Simulation summary

[DFT-r2SCAN] AuZnIn intermetallic [F-43m]: CIE 1976 lightness = 87, a* = 8, CIELAB yellow-blue coordinate b* = 7, C* value in CIELAB color space = 11
[DFT-r2SCAN] Pt4Sb3As [P-6m2]: arsenic 4s occupation number per atom = 1.8, band center ε_4s − EF of occupied As states = -11.18 eV, arsenic 4p occupation number per atom = 3.4, band center ε_4p − EF of occupied As states = -4.07 eV